{"formula": "LiPtBi", "sg": "F-43m, cubic", "case": "wavelength: 633, thickness: 10", "xc": "r2SCAN", "lowest principal plasma energy [eV]": 6.49, "second-largest principal plasma energy ħω_p as a fraction of the largest": 1, "633 nm reflectivity [%]": 77, "LSPR quality factor −ε′/ε″ (λ = 633 nm)": 1.84, "L* colour parameter": 84, "a*": 2}